DFT results

r2SCAN+rVV10 run on rearranged OH-bearing amorphous InGaZnO4 surface at an adsorbed HCl coverage of 1.7 nm⁻², 1.16 nm² cell (remark: a rebuilt layer, which a real surface needn't reach; from a provisional projection; one patch of a glass that a learned potential made) finished: avg. ICOHP (In–O back bonds, intact), before modification, surface In binding 1 added Cl = -3.20 eV, back-bond strength as mean ICOHP after modification, intact In–O bonds of surface In bonded to 1 added Cl = -3.15 eV
r2SCAN+rVV10 run on initially clean α-Al2O3(0001) surface after adsorption of 5.1 HF molecules per nm², 1.37 nm² cell (remark: a rebuilt layer, which a real surface needn't reach; from a provisional projection) finished: avg. ICOHP (Al–O back bonds, intact), before modification, surface Al binding 1 added F = -6.15 eV, back-bond strength as mean ICOHP after modification, intact Al–O bonds of surface Al bonded to 1 added F = -5.67 eV